Formula; System; Functional; Zero-point energy EZP [eV]; Smallest harmonic wavenumber [cm-1]; Highest vibrational frequency in the harmonic approximation [cm-1]
gaseous HNO3⁻; doublet, much stretched, anion of: nitric acid; ωB97X-D3(BJ); 0.570; 114; 3842